Calculated properties

(001)-oriented monoclinic wolframite ScNbO₄ surface, 5.1 Å thin film by PBEsol → ionisation energy 6.9 eV
(010)-oriented Cd₂HgSeTe₂ surface (space group Imm2), 6.9 Å thin film by LDA → ionisation energy 5.4 eV
MgZnO2 (space group P-6m2), (11-20) surface, 8.8 Å film by PBE → ionisation energy 4.9 eV
W₂SSe₃ (space group P2/m), 2D slab, 2-layer stack by PBE+D3(BJ) → ionisation energy 4.7 eV
(010)-oriented MgGeP₂ surface (space group Pna2₁), 16.3 Å thin film by r2SCAN+rVV10 → ionisation energy 5.7 eV
Cd2ZnS2Se (space group P3m1), (11-20) surface, 6.2 Å film by PBE0@PBE → ionisation energy 6.9 eV
(110)-oriented ZrGeTe₄ surface (space group Cmc2₁), 3.8 Å thin film by r2SCAN → ionisation energy 5.2 eV
Ga2Al2P3Cl3, (100) film, about 10 Å thick (on the ordered crystal's own axes) by HSE06@PBE → ionisation energy 6.0 eV
(001)-oriented B1 RbF surface, 5.7 Å thin film by PBE → ionisation energy 5.6 eV
(100)-oriented SiHfO₄ surface (space group P4/nbm), 10.1 Å thin film by PBEsol → ionisation energy 7.5 eV
HfTeSe, 2D slab by HSE06 → ionisation energy 5.0 eV
(0001)-oriented alpha-quartz SiO₂ surface (space group P3₂21), 5.5 Å thin film by r2SCAN → ionisation energy 8.6 eV; vs lab value: SiO2 (amorphous): ionisation energy = 9.4 eV
Cd2SeTe (space group R3m), (11-20) surface, 4.5 Å film by PBEsol → ionisation energy 5.5 eV
(112̄0)-oriented BeSiP₂ surface (space group R3m), 9.0 Å thin film by PBEsol → ionisation energy 5.3 eV
(112̄0)-oriented Na₂PdC₂ surface (space group P3̄m1), 4.5 Å thin film by PBE → ionisation energy 3.2 eV
(110)-oriented AlSb surface, 8.7 Å thin film by PBEsol → ionisation energy 4.9 eV; vs lab value: ionisation energy = 5.22 eV (single crystal, (110) face, 2e+17 carriers per cm³, 300 K, p-type, photoemission threshold)
(100)-oriented WTiO₄ surface (space group Imm2), 4.0 Å thin film by PBEsol → ionisation energy 4.5 eV
(010)-oriented Ga₃AsSb₂ surface (space group Imm2), 6.4 Å thin film by PBEsol+D3(BJ) → ionisation energy 4.8 eV
(112̄0)-oriented CaHfO₂F₂ surface (space group R3m), 3.7 Å thin film by LDA → ionisation energy 6.5 eV
(010)-oriented Ga₂AlP₂As surface (space group Imm2), 7.8 Å thin film by PBE0@PBE → ionisation energy 6.1 eV
LiAgTe (space group F-43m), (110) surface, 11.5 Å film by PBE → ionisation energy 4.3 eV
Sc2Sb6SeSTe10, sheet by PBEsol (remark: doubtful) → ionisation energy 4.8 eV
(112̄0)-oriented InAuSb₂ surface (space group P3m1), 6.4 Å thin film by PBEsol → ionisation energy 4.8 eV
(110)-oriented InAlSb₂ surface (space group I4̄2d), 4.5 Å thin film by PBEsol → ionisation energy 5.0 eV